DFT results

| crystal | system | method | remark | log10 of the uptake rate on TiN(100) over that on SiO2 at 150 °C |
|---|---|---|---|---|
| bare (100) face of TiN vs. amorphous SiO2 with 4.1 OH per nm² | initial uptake of tricarbonyl(trimethylenemethane)ruthenium after the inhibitor hexanethiol (100 Pa; a full layer wherever it stays), at 10 Pa precursor | transition-state theory on optB88-vdW//r²SCAN+rVV10 (no better than guessing on published processes) | r2SCAN+rVV10 missed its lab check on sticking probabilities; first steps on ideal surfaces, not a film's selectivity; one patch of a glass that a learned potential made; the reference surface relaxed to a lower form; the slab has a lower form; this approach missed its lab check on selectivity; uptake on TiN(100) may be too low | -79.1 |